Simulation summary

Compound	Space group	Case	Functional	Remark	Result
monoclinic Pd5Ru	C2/m, monoclinic	-	SCAN	-	density of states within about 0.2 eV of the Fermi level 1.515 states/eV per atom
hexagonal GePdTi	P-62m, hexagonal	-1% uniaxial strain along [1-100]	MS-B86bl	-	density of states within about 0.2 eV of the Fermi level 0.507 states/eV per atom
trigonal AgAuIn2Pd2	P3m1, trigonal	-	TM	-	density of states within about 0.2 eV of the Fermi level 0.385 states/eV per atom
trigonal BaGeO6Ru	P312, trigonal	-	vdW-DF-C09	-	density of states within about 0.2 eV of the Fermi level 0.700 states/eV per atom; largest spin moment on one atom 0.001 μB
V3Se4Te2	P-6m2	-	mTASK	-	density of states within about 0.2 eV of the Fermi level 0.195 states/eV per atom; spin polarisation near the Fermi level 32.37 %; largest spin moment on one atom 1.676 μB
Sr2Zn4Ga3Sn	P-4m2	at 6 GPa	r²SCAN	-	density of states within about 0.2 eV of the Fermi level 0.299 states/eV per atom
tetragonal PtTa7	I4/mmm, tetragonal	-	r²SCAN	-	density of states within about 0.2 eV of the Fermi level 0.679 states/eV per atom
cubic AuCu	Pm-3m, cubic	-	AM05	-	density of states within about 0.2 eV of the Fermi level 0.293 states/eV per atom; mean Fermi velocity 11.19 10⁵ m/s
Ru2V2CN3	Cmmm	-	r²SCAN	-	density of states within about 0.2 eV of the Fermi level 0.728 states/eV per atom
Sc6AlSn	P4/mmm	-	LDA	-	density of states within about 0.2 eV of the Fermi level 1.698 states/eV per atom
monoclinic Cs4O4Pt	C2/m, monoclinic	-	OFR2	-	density of states within about 0.2 eV of the Fermi level 1.320 states/eV per atom
β-BW	Cmcm, orthorhombic	-0.8% uniaxial strain along [010]	HISS+SOC	-	density of states within about 0.2 eV of the Fermi level 0.306 states/eV per atom; mean Fermi velocity 7.844 10⁵ m/s; energy relative to the unstrained cell 0.828 meV/atom; uniaxial stress, positive in tension -3.519 GPa
hexagonal AgSbZn	P63mc, hexagonal	-	r²SCAN	doubtful	density of states within about 0.2 eV of the Fermi level 0.344 states/eV per atom
hexagonal Al3CuNiPdZr3	P-6, hexagonal	-	HSE06	-	density of states within about 0.2 eV of the Fermi level 0.422 states/eV per atom
PdCo2Ge2	P4/mbm	-	r²SCAN	-	density of states within about 0.2 eV of the Fermi level 0.551 states/eV per atom
CuCdGe2As4	I-4	-1.2% biaxial strain in the (001) plane	r²SCAN	doubtful: the average over energy may be far from the value at the Fermi level itself, and can even change the other way	density of states within about 0.2 eV of the Fermi level 0.442 states/eV per atom
tetragonal Hf2Mg2Mn	I4/mmm, tetragonal	-	v2-sregTM	doubtful	density of states within about 0.2 eV of the Fermi level 0.624 states/eV per atom
rhombohedral O2Y3	R-3m, rhombohedral	-	WC	doubtful: the average over energy may be far from the value at the Fermi level itself, and can even change the other way	density of states within about 0.2 eV of the Fermi level 0.794 states/eV per atom
rhombohedral MnNi2O6Ta	R3, rhombohedral	-	r2SCAN+rVV10	-	density of states within about 0.2 eV of the Fermi level 0.341 states/eV per atom; spin polarisation near the Fermi level 100 %; largest spin moment on one atom 3.529 μB
orthorhombic AgBi	Cmcm, orthorhombic	on the lattice of AgSn	LDA	-	density of states within about 0.2 eV of the Fermi level 0.358 states/eV per atom; mean Fermi velocity 10.95 10⁵ m/s
PtC	R-3m	on the lattice of PtB	r2SCAN-L	-	density of states within about 0.2 eV of the Fermi level 0.396 states/eV per atom; mean Fermi velocity 5.315 10⁵ m/s
tetragonal As3GeTi2	P-4m2, tetragonal	-	SG4	-	density of states within about 0.2 eV of the Fermi level 0.342 states/eV per atom
trigonal CdHg2Te3	P-3m1, trigonal	-	r²SCAN	-	density of states within about 0.2 eV of the Fermi level 0.527 states/eV per atom
tetragonal PdV7	I4/mmm, tetragonal	-	GGA-PBEsol	-	density of states within about 0.2 eV of the Fermi level 0.871 states/eV per atom